Computed values

formula & space group & theory & remark & ω$_{max}$(Γ) [cm⁻¹] \\
\hline
hexagonal Co$_3$HoB$_2$ & P6/mmm & r²SCAN & without LO-TO splitting & 612 \\